Computed values

## two-layer SiP slab
r2SCAN+rVV10 results
work of adhesion (W_ad): 0.253 J m-2
shear stiffness K_s: 17.8 GPa/nm
interlayer gap between outermost atomic planes: 2.272 Å

## Bi2TeO6 (010) deposited on Cs2PbCl6 (100)
r2SCAN+rVV10 results
ideal work of separation (W_sep): 0.32 J m-2
closest atomic contact across the interface: 2.85 Å
interface dipole barrier: 1.25 eV

## Ta (110)–C-terminated Ti3AlC (111) interface
r2SCAN+rVV10 results
separation work: 5.41 J m-2
W_adh (upper limit 2 × metal surface energy): 5.41 J m-2
contact angle θ: 27 °
interlayer distance at the interface: 1.23 Å

## Pm-3m CsBr(110) on I41/a SrAu2O4(100)
r2SCAN+rVV10 results
ideal work of separation (W_sep): 0.62 J m-2
closest atomic contact across the interface: 2.44 Å
interface dipole barrier: -1.29 eV

## LaGaO3 (001) deposited on CdZnTe2 (100) [zincblende (110)]
r2SCAN+rVV10 results
ideal work of separation (W_sep): 0.72 J m-2
closest atomic contact across the interface: 1.95 Å
interface dipole barrier: -0.62 eV

## W (110)–TiSi (001) interface
r2SCAN+rVV10 results
separation work: 4.11 J m-2
W_adh (upper limit 2 × metal surface energy): 4.11 J m-2
contact angle θ: 87 °
interlayer distance at the interface: 1.87 Å

## LuNbO4 (110) deposited on Bi2Al4O9 (010)
r2SCAN+rVV10 results
ideal work of separation (W_sep): 0.78 J m-2
closest atomic contact across the interface: 2.24 Å
interface dipole barrier: -0.17 eV

## RbErS2 (10-14) deposited on PbSe (110)
r2SCAN+rVV10 results
ideal work of separation (W_sep): 0.46 J m-2
closest atomic contact across the interface: 2.95 Å
interface dipole barrier: -0.82 eV

## CuZn(110) on B-ended ZrB2(0001) (aluminium diboride structure)
r2SCAN+rVV10 results
separation work: 3.77 J m-2
W_adh (upper limit 2 × metal surface energy): 3.23 J m-2
contact angle θ: 0 °
interlayer distance at the interface: 1.84 Å

## Ca (111)–TaN-terminated Ta2N (10−11) interface
r2SCAN+rVV10 results
separation work: 2.00 J m-2
W_adh (upper limit 2 × metal surface energy): 1.12 J m-2
contact angle θ: 0 °
interlayer distance at the interface: 1.95 Å

## Fdd2 Ag2O3(010) on I41/amd In2S3(001)
r2SCAN+rVV10 results
ideal work of separation (W_sep): 1.50 J m-2
closest atomic contact across the interface: 1.60 Å
interface dipole barrier: 0.46 eV

## LaCuO2 (01-12) deposited on LiAlSi (100)
r2SCAN+rVV10 results
ideal work of separation (W_sep): 1.69 J m-2
closest atomic contact across the interface: 1.66 Å
interface dipole barrier: -2.26 eV

## rhombohedral BaTiO3 (11-20) deposited on tetragonal PbTiO3 (100)
r2SCAN+rVV10 results
ideal work of separation (W_sep): 1.83 J m-2
closest atomic contact across the interface: 1.84 Å
interface dipole barrier: 0.03 eV

## cubic ZrO2 (111) deposited on Ac2O3 (0001)
r2SCAN+rVV10 results
ideal work of separation (W_sep): 1.16 J m-2
closest atomic contact across the interface: 1.98 Å
interface dipole barrier: 0.52 eV

## cubic C (111) deposited on Y6WO12 (10-11)
r2SCAN+rVV10 results
ideal work of separation (W_sep): 1.32 J m-2
closest atomic contact across the interface: 1.40 Å
interface dipole barrier: 0.69 eV

## HfSiS (001) deposited on Sc2O3 (100)
r2SCAN+rVV10 results
remark: this method failed a lab check: work of separation
ideal work of separation (W_sep): 1.10 J m-2

## Tl (0001)–NbN (001) interface
r2SCAN+rVV10 results
separation work: 1.01 J m-2
W_adh (upper limit 2 × metal surface energy): 0.94 J m-2
contact angle θ: 0 °
interlayer distance at the interface: 2.78 Å

## Ce (001)–HfN (110) interface
r2SCAN+rVV10 results
separation work: 3.56 J m-2
W_adh (upper limit 2 × metal surface energy): 2.92 J m-2
contact angle θ: 0 °
interlayer distance at the interface: 2.33 Å

## Cu6Sn5 (001) deposited on P (010)
r2SCAN+rVV10 results
remark: this method failed a lab check: work of separation
ideal work of separation (W_sep): 0.76 J m-2

## cubic GeTe (100) deposited on AlAs (110)
r2SCAN+rVV10 results
ideal work of separation (W_sep): 0.69 J m-2
closest atomic contact across the interface: 2.53 Å
interface dipole barrier: -0.92 eV

## MgSc2S4 (110) deposited on rhombohedral LaAlO3 (11-20)
r2SCAN+rVV10 results
ideal work of separation (W_sep): 1.30 J m-2
closest atomic contact across the interface: 1.90 Å
interface dipole barrier: 0.66 eV

## YPt2 (110) deposited on WC (11-20)
r2SCAN+rVV10 results
ideal work of separation (W_sep): 3.77 J m-2
closest atomic contact across the interface: 2.02 Å
contact potential across the interface: -0.42 eV

## MgTe2O5 (001) deposited on CaCN2 (01-12)
r2SCAN+rVV10 results
ideal work of separation (W_sep): 0.26 J m-2
closest atomic contact across the interface: 2.62 Å
interface dipole barrier: -0.11 eV

## hexagonal NbN (10-12) deposited on Te (10-10)
r2SCAN+rVV10 results
remark: this method failed a lab check: work of separation
ideal work of separation (W_sep): 3.11 J m-2

## P-6m2 WC(10-10) on I4/mmm Ba3In2O6(001)
r2SCAN+rVV10 results
remark: this method failed a lab check: work of separation
ideal work of separation (W_sep): 0.71 J m-2

## SiC (111)B [F-43m] deposited on MgSiAs2 (100)
r2SCAN+rVV10 results
ideal work of separation (W_sep): 2.82 J m-2
closest atomic contact across the interface: 1.85 Å
interface dipole barrier: 1.08 eV

## R-3m GeSb2Te4(0001) on Pnma GeSe(001)
r2SCAN+rVV10 results
ideal work of separation (W_sep): 0.26 J m-2
closest atomic contact across the interface: 3.20 Å
interface dipole barrier: -0.07 eV

## Bi2Te2Se (0001) deposited on MgSe (100)
r2SCAN+rVV10 results
ideal work of separation (W_sep): 0.32 J m-2
closest atomic contact across the interface: 3.29 Å
interface dipole barrier: -0.18 eV

## AgMg (110)–Sc2O3 (110) interface
r2SCAN+rVV10 results
remark: this method failed a lab check: a work of adhesion's change between two substrates
separation work: 0.98 J m-2
W_adh (upper limit 2 × metal surface energy): 0.98 J m-2
contact angle θ: 96 °

## CuAl (001) deposited on Ni2B (101)
r2SCAN+rVV10 results
ideal work of separation (W_sep): 3.85 J m-2
closest atomic contact across the interface: 2.20 Å
contact potential across the interface: -0.97 eV

## RuAl (110)–MoC (10−10) interface
r2SCAN+rVV10 results
separation work: 4.84 J m-2
W_adh (upper limit 2 × metal surface energy): 4.84 J m-2
contact angle θ: 38 °
interlayer distance at the interface: 1.69 Å

## Au(001) on MoN(0001) (δ-MoN structure)
r2SCAN+rVV10 results
separation work: 1.99 J m-2
W_adh (upper limit 2 × metal surface energy): 1.99 J m-2
contact angle θ: 65 °
interlayer distance at the interface: 1.53 Å